Computed values

Q: What does rev-vdW-DF2 with HSE06 band edges give for germanium at a substitutional site (Ge_C) in diamond (C) (Δμ_i = 0 for all elements, relative to the elemental phases) (remark: not converged with the cell's size; not checked against measurements)?
A: The formation energy with Fermi level in mid gap is 6.99 eV and the most stable charge with Fermi level in mid gap is 0.00 e.

Q: What does RPBE//rev-vdW-DF2 give for the IrSi(011) surface reaction cyclo[C(CH2CH3)(SiH2)CHCHCHCH]* → cyclo[C(CH2CH3)(SiH)CHCHCHCH]* + H* (silicon termination, unit cell with b < a < c) (remark: not checked against measurements)?
A: The reaction energy (each species adsorbed separately) is -0.06 eV.

Task: estimate the DFT (r2SCAN) result for an In atom (bonded to 6 O at 2.10 to 2.42 Å) in amorphous 1:2:1 indium-gallium-zinc oxide (defect-free, melt-quenched sample 3) (remark: such values missed their lab check, which had only other elements; a learned potential made the glass; the sign means little, as η is near 1).
Answer: quadrupole coupling C_Q of ¹¹⁵In 96 MHz and field-gradient asymmetry η 0.96

Q: What does r2SCAN+rVV10 give for CF2 adsorbed on amorphous Al2O3 with 7.2 F per nm² (coverage 0.90 per nm², intact) (remark: one small patch, and a learned potential made the glass; the surface is metastable, as it has a lower form; at best metastable, as a reacted form is lower in r2SCAN+rVV10)?
A: The shortest bond from adsorbate C to surface Al is 2.14 Å and the largest change in C-F bond length on adsorption is -0.029 Å.

Q: What does DD-PBE0 on HSE06 geometries give for an interstitial hydrogen atom paired with substitutional nitrogen on the oxygen site (H_i–N_O) in β-Ga2O3 (C2/m) (charge +1, spin 1/2, on the O site with 3 Ga at a mean 1.87 Å, about C1 symmetry, nucleus: Ga with 3 O at 1.80 to 1.94 Å and 1 N at 1.87 Å, 1.87 Å from the atom with the most spin) (remark: this charge is never the stable one; the isotropic part lacks core polarization)?
A: The isotropic ⁶⁹Ga hyperfine coupling a is -140 MHz and the axial ⁶⁹Ga hyperfine coupling b (A∥ = a + 2b) is 3.05 MHz.

Q: What does r2SCAN ΔSCF give for an interstitial hydrogen atom paired with an interstitial fluorine atom (H_i–F_i) in Ga1 In1 O4 Zn1 (P2/m) (Ga and Zn ordered in rows, charge 0, atom: O with 1 H at 0.97 Å, 2 Ga at 1.84 to 2.06 Å and 1 F at 2.24 Å, 1.0 Å from the defect) (remark: such values missed their lab check)?
A: The core-level O 1s binding-energy shift (relative to the same site in the perfect crystal) is 1.29 eV, the core-level O 1s binding-energy shift (relative to the mean over O's sites in the perfect crystal) is 1.55 eV, the initial-state part of the O 1s shift (relative to the same site in the perfect crystal) is 0.54 eV and the final-state (screening) part of the O 1s shift (relative to the same site in the perfect crystal) is 0.75 eV.

Q: What does ωB97M(2)//PBE0-D3(BJ) give for the gas-phase reaction CH3C(CH2)NC(CH3)NCCH2 → CH3C(CH2)NCCH3 + CH2CN (remark: not checked against measurements)?
A: The reaction enthalpy at 298 K is 236.2 kJ/mol.

Task: estimate the r2SCAN-D4//ωB97X-D3(BJ) result for the gas-phase dissociative electron attachment e⁻ + InH2(NMe3) → InH2⁻ + NMe3 (remark: not checked against measurements).
Answer: thermochemical threshold energy at 0 K -0.51 eV